DFT results

r2SCAN+D3(BJ) gives As substituting for S in 1T-NbS2 in P-3m1 (1 in 18) an a-axis lattice constant of 3.376 Å, a cell length c of 5.866 Å, an average distance from the dopant site to its 3 nearest neighbors of 2.583 Å and a volume change per atom of 0.167 %.

DFT-HSE06 gives rock-salt MgSe an a-axis lattice constant of 5.465 Å, a ρ of 4.202 g/cm³, a ⟨d_NN⟩ of 2.733 Å and a Se–neighbour distance averaged over the 6 closest atoms of 2.733 Å. Measurements on MgSe (Fm-3m) find a = 5.462 Å (rock salt) and a density of 4.21 g/cm³ (rock salt).

DFT-r2SCAN predicts that a lutetium-for-lanthanum substitution in Al2 C1 Fe2 La2 in No. 12 (site fraction 1/8) has an a-axis lattice constant of 11.18 Å, a cell length b of 4.156 Å, a cell length c of 7.398 Å, an average distance from the dopant site to its 2 nearest neighbors of 2.583 Å and a volume change per atom of -2.378 %.

DFT-r2SCAN gives Ag2 Pt3 W1 in No. 123 an a-axis lattice constant of 2.811 Å, a cell length c of 12.11 Å, a ρ of 17.09 g/cm³, a ⟨d_NN⟩ of 2.765 Å and an Ag–neighbour distance averaged over the 12 closest atoms of 2.865 Å.